DFT results

Ca2Cu3Ga [#166] was studied in DFT (r2SCAN), where its density of states N(E) averaged over approximately EF ± 0.4 eV equals 0.470 states/eV per atom. Within DFT (PBEsol), Ta8CuAuGa2 [P4212] (2 + 2 superlattice) is found to have a density of states N(E) averaged over approximately EF ± 0.4 eV of 0.684 states/eV per atom. Within revTPSS, ZrNi2Si2 [I4/mmm] is found to have a density of states N(E) averaged over approximately EF ± 0.4 eV of 0.596 states/eV per atom. Within DFT (PBEsol), FePtMn2Co2Ni2 [#38] (1:1 superlattice) is found to have a density of states N(E) averaged over approximately EF ± 0.4 eV of 1.472 states/eV per atom, a DOS spin polarization near EF of 18.22 % and a largest single-site spin moment (m_max) of 2.542 μB. Ir2Ni3 [I4/mmm] was studied in rev-vdW-DF2+SOC, where its density of states N(E) averaged over approximately EF ± 0.4 eV equals 1.507 states/eV per atom. Within BEEF-vdW, Nb2Pd3Pt3 [Pmmm] (1 + 1 superlattice) is found to have a density of states N(E) averaged over approximately EF ± 0.4 eV of 0.530 states/eV per atom. TaMoRu2Si2 [#25] (2:2 superlattice) was studied in DFT (r2SCAN), where its density of states N(E) averaged over approximately EF ± 0.4 eV equals 0.462 states/eV per atom. Within EV93, LaCoBi2 [P4/nmm] is found to have a density of states N(E) averaged over approximately EF ± 0.4 eV of 0.637 states/eV per atom, a DOS spin polarization near EF of -13.17 % and a largest single-site spin moment (m_max) of 1.110 μB. Within SCAN+rVV10, TiCuAu [#191] (2:2 superlattice) is found to have a density of states N(E) averaged over approximately EF ± 0.4 eV of 0.657 states/eV per atom. OsRuAl4 [Pmc21] (1 + 1 superlattice) was studied in hybrid DFT (HSE06), where its density of states N(E) averaged over approximately EF ± 0.4 eV equals 0.300 states/eV per atom. Within rMS-RPBEl, Ti6SnPb [#210] (2:2 superlattice) is found to have a density of states N(E) averaged over approximately EF ± 0.4 eV of 1.352 states/eV per atom. Pt2CuIn [#139] was studied in DFT (LDA), where its density of states N(E) averaged over approximately EF ± 0.4 eV equals 0.287 states/eV per atom.